Simulation summary

Formula  Space group  Functional  Lowest zone-centre optic mode frequency (negative when imaginary) [cm^-1]
Ga2AsBi  P3m1  DFT-LDA  31.43